First-principles data

r2SCAN gives CaYGa [Pnma] a number of 4d electrons per yttrium atom in filled states of 2.1, a barycentre of the filled part of the Y 4d band referenced to the Fermi energy of -1.66 eV, a number of 4s electrons per gallium atom in filled states of 1.3, a barycentre of the filled part of the Ga 4s band referenced to the Fermi energy of -6.16 eV, a number of 4p electrons per gallium atom in filled states of 3.1 and a barycentre of the filled part of the Ga 4p band referenced to the Fermi energy of -1.52 eV.
r2SCAN predicts that CsAgRhF₆ [P312] has a number of 5p electrons per cesium atom in filled states of 6.0, a DOS-weighted average of E − E_VBM over occupied Cs 5p states of -6.26 eV, a number of 4d electrons per silver atom in filled states of 9.9, a DOS-weighted average of E − E_VBM over occupied Ag 4d states of -0.98 eV, a number of 4d electrons per rhodium atom in filled states of 6.7 and a DOS-weighted average of E − E_VBM over occupied Rh 4d states of -3.20 eV.
r2SCAN gives RbLuP2O7 [P21/c] a number of 4p electrons per rubidium atom in filled states of 6.0, a DOS-weighted average of E − E_VBM over occupied Rb 4p states of -8.53 eV, a number of 5d electrons per lutetium atom in filled states of 1.2, a DOS-weighted average of E − E_VBM over occupied Lu 5d states of -3.45 eV, a number of 4f electrons per lutetium atom in filled states of 14 and a DOS-weighted average of E − E_VBM over occupied Lu 4f states of -1.29 eV.
r2SCAN gives Ba₂SnN₂ [Cmce] a number of 5p electrons per barium atom in filled states of 5.9, a barycentre of the filled part of the Ba 5p band referenced to the Fermi energy of -12.90 eV, a number of 5s electrons per tin atom in filled states of 1.4, a barycentre of the filled part of the Sn 5s band referenced to the Fermi energy of -7.24 eV, a number of 5p electrons per tin atom in filled states of 2.0 and a barycentre of the filled part of the Sn 5p band referenced to the Fermi energy of -2.77 eV.
r2SCAN+rVV10 predicts that ordered Cs₀.₅Li₀.₅AcS₂ [Cmcm] has a number of 5p electrons per cesium atom in filled states of 6.0, a DOS-weighted average of E − E_VBM over occupied Cs 5p states of -7.11 eV, a number of 6d electrons per actinium atom in filled states of 1.8, a number of 5f electrons per actinium atom in filled states of 0.5, a DOS-weighted average of E − E_VBM over occupied Ac 5f states of -1.90 eV and a number of 3p electrons per sulfur atom in filled states of 4.8.
r2SCAN gives LaNb₂Ge₂ [I4/mmm] a number of 4s electrons per germanium atom in filled states of 1.3, a barycentre of the filled part of the Ge 4s band referenced to the Fermi energy of -8.91 eV, a number of 4p electrons per germanium atom in filled states of 2.9 and a barycentre of the filled part of the Ge 4p band referenced to the Fermi energy of -2.82 eV.
r2SCAN gives ZrTiAl [Cmcm] a number of 4d electrons per zirconium atom in filled states of 3.2, a barycentre of the filled part of the Zr 4d band referenced to the Fermi energy of -1.57 eV, a number of 3d electrons per titanium atom in filled states of 2.8, a barycentre of the filled part of the Ti 3d band referenced to the Fermi energy of -1.11 eV, a number of 3p electrons per aluminum atom in filled states of 2.4 and a barycentre of the filled part of the Al 3p band referenced to the Fermi energy of -2.26 eV.
r2SCAN predicts that Y₃PdGe₂ [Pnma] has a number of 4d electrons per yttrium atom in filled states of 1.9, a barycentre of the filled part of the Y 4d band referenced to the Fermi energy of -2.18 eV, a number of 4d electrons per palladium atom in filled states of 9.2, a barycentre of the filled part of the Pd 4d band referenced to the Fermi energy of -3.85 eV, a number of 4s electrons per germanium atom in filled states of 1.4 and a barycentre of the filled part of the Ge 4s band referenced to the Fermi energy of -8.65 eV.
r2SCAN predicts that Lu₅In₃O [I4/mcm] has a number of 5d electrons per lutetium atom in filled states of 1.8, a barycentre of the filled part of the Lu 5d band referenced to the Fermi energy of -2.41 eV, a number of 4f electrons per lutetium atom in filled states of 14, a barycentre of the filled part of the Lu 4f band referenced to the Fermi energy of -5.46 eV, a number of 5s electrons per indium atom in filled states of 1.1 and a barycentre of the filled part of the In 5s band referenced to the Fermi energy of -5.90 eV.
r2SCAN+rVV10 gives Tl₃PaPu₂S₆ [C2/m] a number of 6d electrons per plutonium atom in filled states of 1.9, a number of 5f electrons per plutonium atom in filled states of 5.5, a barycentre of the filled part of the Pu 5f band referenced to the Fermi energy of -0.90 eV, a number of 3p electrons per sulfur atom in filled states of 4.5 and a barycentre of the filled part of the S 3p band referenced to the Fermi energy of -3.93 eV.
r2SCAN gives tripod kagome Gd₃Mg₂Sb₃O₁₄ a number of 5d electrons per gadolinium atom in filled states of 1.1, a DOS-weighted average of E − E_VBM over occupied Gd 5d states of -2.37 eV, a number of 4f electrons per gadolinium atom in filled states of 7.1, a DOS-weighted average of E − E_VBM over occupied Gd 4f states of -2.28 eV, a number of 5s electrons per antimony atom in filled states of 0.7 and a DOS-weighted average of E − E_VBM over occupied Sb 5s states of -7.97 eV.
r2SCAN predicts that AgTeSe₂ [I4mm] has a number of 4p electrons per selenium atom in filled states of 4.4 and a barycentre of the filled part of the Se 4p band referenced to the Fermi energy of -3.43 eV.